crystal & symmetry & case & theory & remark & result \\
\hline
amorphous In-Zn oxide (In:Zn = 1:2) & - & In atom (with a share of the trapped electrons; neighbours O at 2.09, 2.09, 2.10 and 2.20 Å; nearest metal In at 2.79 Å; 5.31 Å from the defect) at interstitial H (charge -1; as a hydroxyl; nearest metals Zn at 2.3 Å, Zn at 2.4 Å, In at 2.8 Å, Zn at 3.0 Å and In at 3.0 Å) & r2SCAN ΔSCF & not checked against measurements; a learned potential made the glass; it may ionize in a larger cell; metals trap two of the electrons, and in HSE06 such forms are almost never as stable as charge +1; without the cell's charged background, about 0.2 eV higher per unit of positive charge & In 3d BE shift vs. mean In BE of the defect-free film -0.28 eV \\
wurtzite GaN & P63mc & In on Ga's site next to interstitial Be, charge +2, atom: In with 4 N at 2.09 to 2.21 Å, part of the defect & r2SCAN ΔSCF & such values missed their lab check, which had only other elements & In 3d core-level shift with respect to In_Ga in the 0 charge state 1.03 eV; initial-state contribution to the In 3d core-level shift relative to substitutional In on the Ga site in charge state 0 1.01 eV; final-state component of the In 3d CLS (vs. In_Ga with q = 0) 0.02 eV \\
amorphous In-Zn oxide (In:Zn = 2:1) & - & In atom (neighbours O at 2.03, 2.10 and 2.14 Å; H at 1.74 Å; nearest metal Zn at 3.25 Å; 1.74 Å from the defect) at an O vacancy holding one H (charge -1; as H on metal; the missing O was bonded to 3 In; nearest metals In at 1.8 Å, In at 2.1 Å, In at 2.7 Å, In at 3.5 Å and In at 3.6 Å) & HSE06 ΔSCF on r2SCAN geometries & not checked against measurements; a learned potential made the glass; it may ionize in a larger cell; metals trap two of the electrons, and in HSE06 such forms are almost never as stable as charge +1; without the cell's charged background, about 0.2 eV higher per unit of positive charge & In 3d BE shift vs. mean In BE of the defect-free film -0.13 eV \\
amorphous ternary oxide containing indium and gallium in a mole ratio of 2 to 1 & - & In atom (with a share of the trapped electrons; neighbours O at 2.09, 2.13 and 2.23 Å; nearest metal In at 2.83 Å; 3.17 Å from the defect) at interstitial H (charge -1; as a hydroxyl; nearest metals In at 2.8 Å, In at 2.9 Å, Ga at 2.9 Å, In at 3.0 Å and In at 3.1 Å) & r2SCAN ΔSCF & not checked against measurements; a learned potential made the glass; metals trap two of the electrons, and in HSE06 such forms are almost never as stable as charge +1; includes a lasting rearrangement of the glass; without the cell's charged background, about 0.2 eV higher per unit of positive charge & In 3d BE shift vs. mean In BE of the defect-free film -0.47 eV \\
amorphous In-Ga-Zn oxide (In:Ga:Zn = 3:2:1) & - & In atom (with a share of the trapped electrons; neighbours O at 2.11, 2.17, 2.20 and 2.31 Å; nearest metal Ga at 2.64 Å; 1.86 Å from the defect) at an O vacancy with one H 2.9 Å away (charge -1; as H on metal; the missing O was bonded to 1 In, 1 Ga and 2 Zn; the metals nearest to the vacant site are Ga at 1.7 Å, In at 1.9 Å, Zn at 2.2 Å, Zn at 2.3 Å and In at 3.6 Å) & r2SCAN ΔSCF & not checked against measurements; a learned potential made the glass; it may ionize in a larger cell; metals trap two of the electrons, and in HSE06 such forms are almost never as stable as charge +1; without the cell's charged background, about 0.2 eV higher per unit of positive charge & In 3d BE shift vs. mean In BE of the defect-free film 0.00 eV \\
amorphous ternary oxide containing indium and zinc in a mole ratio of 5 to 1 & - & In atom (with a share of the trapped electrons; neighbours O at 2.13, 2.27, 2.31, 2.34 and 2.49 Å; nearest metal Zn at 2.78 Å; 1.79 Å from the defect) at an O vacancy with one H 2.3 Å away (charge -1; as H on metal; the missing O was bonded to 1 In and 2 Zn; the metals nearest to the vacant site are Zn at 1.5 Å, Zn at 1.6 Å, In at 1.8 Å, In at 3.0 Å and In at 3.7 Å) & r2SCAN ΔSCF & not checked against measurements; a learned potential made the glass; it may ionize in a larger cell; metals trap two of the electrons, and in HSE06 such forms are almost never as stable as charge +1; without the cell's charged background, about 0.2 eV higher per unit of positive charge & In 3d BE shift vs. mean In BE of the defect-free film -0.34 eV \\
amorphous mixed oxide of indium, gallium and zinc in the atomic proportions 2:1:3 & - & nearest metal to an H on metal at an O vacancy holding two H (charge +2) & r2SCAN ΔSCF & not checked against measurements; a learned potential made the glass; without the cell's charged background, about 0.2 eV higher per unit of positive charge; some sites include a lasting rearrangement of the glass & average In 3d binding energy shift for 4 sites occupied by In, with respect to the In average in the defect-free film 0.25 eV; minimum In 3d core-level binding-energy shift over 4 In sites (relative to the In mean in the defect-free film) 0.13 eV; In 3d core-level binding energy shift relative to the In average in the defect-free film (maximum over 4 sites where the atom is In) 0.40 eV \\
amorphous ternary oxide containing indium and gallium in a mole ratio of 1 to 2 & - & In atom (with a share of the trapped electrons; neighbours O at 2.08, 2.23, 2.41 and 2.45 Å; nearest metal Ga at 2.70 Å; 1.87 Å from the defect) at an O vacancy (charge 0; the missing O was bonded to 1 In and 2 Ga; nearest metals Ga at 1.5 Å, In at 1.9 Å, Ga at 2.4 Å, In at 3.2 Å and Ga at 3.6 Å) & LAK ΔSCF on r2SCAN geometries & not checked against measurements; a learned potential made the glass & In 3d BE shift vs. mean In BE of the defect-free film -0.03 eV \\
amorphous ternary oxide containing indium and gallium in a mole ratio of 3 to 1 & - & In atom (with a share of the trapped electrons; neighbours O at 2.08, 2.08 and 2.31 Å; nearest metal In at 2.66 Å; 3.72 Å from the defect) at interstitial H (charge -1; as a hydroxyl; nearest metals In at 2.5 Å, In at 2.5 Å, In at 2.8 Å, In at 3.0 Å and In at 3.3 Å) & r2SCAN ΔSCF & not checked against measurements; a learned potential made the glass; it may ionize in a larger cell; metals trap two of the electrons, and in HSE06 such forms are almost never as stable as charge +1; includes a lasting rearrangement of the glass; without the cell's charged background, about 0.2 eV higher per unit of positive charge & In 3d BE shift vs. mean In BE of the defect-free film -0.28 eV \\
amorphous In₂O₃ (a-In₂O₃) & - & In atom (neighbours O at 2.14, 2.15, 2.16, 2.18 and 2.34 Å; H at 1.96 Å; nearest metal In at 3.25 Å; 1.96 Å from the defect) at an O vacancy holding two H (charge +2; as one H on metal and a hydroxyl; the missing O was bonded to 4 In; nearest metals In at 2.1 Å, In at 2.1 Å, In at 2.4 Å, In at 2.6 Å and In at 3.5 Å) & HSE06 ΔSCF on r2SCAN geometries & not checked against measurements; a learned potential made the glass; without the cell's charged background, about 0.2 eV higher per unit of positive charge & In 3d BE shift vs. mean In BE of the defect-free film 0.27 eV \\
amorphous mixed oxide of indium, gallium and zinc in the atomic proportions 10:1:1 & - & In atom (with a share of the trapped electrons; neighbours O at 2.04, 2.17, 2.27, 2.39 and 2.56 Å; nearest metal Ga at 2.90 Å; 1.94 Å from the defect) at an O vacancy (charge 0; the missing O was bonded to 3 In and 1 Ga; nearest metals Ga at 1.7 Å, In at 1.9 Å, In at 2.4 Å, In at 2.9 Å and In at 3.5 Å) & HSE06 ΔSCF on r2SCAN geometries & not checked against measurements; a learned potential made the glass & In 3d BE shift vs. mean In BE of the defect-free film -0.29 eV \\
amorphous mixed oxide of indium, gallium and zinc in the atomic proportions 2:3:1 & - & In atom (with a share of the trapped electrons; neighbours O at 2.08, 2.16, 2.16 and 2.51 Å; nearest metal Ga at 2.71 Å; 1.9 Å from the defect) at an O vacancy (charge 0; the missing O was bonded to 2 In and 2 Ga; nearest metals In at 1.9 Å, Ga at 1.9 Å, Ga at 2.4 Å, In at 2.4 Å and In at 3.6 Å) & LAK ΔSCF on r2SCAN geometries & not checked against measurements; a learned potential made the glass & In 3d BE shift vs. mean In BE of the defect-free film -0.64 eV \\